Calculated properties

| Crystal | System | Method | Remark | Mean ICOHP per H-O bond, added H with 1 O neighbors [eV] | Mean ICOBI per H–O bond, added H with 1 O neighbors |
|---|---|---|---|---|---|
| HCl-adsorbed Cu<sub>2</sub>O(111) (surface density 4.8 HCl nm⁻², no preadsorbed species) | periodic surface cell, 1.24 nm² in area | r2SCAN+rVV10 | a rebuilt layer, which a real surface needn't reach; from a provisional projection | -8.73 | 0.70 |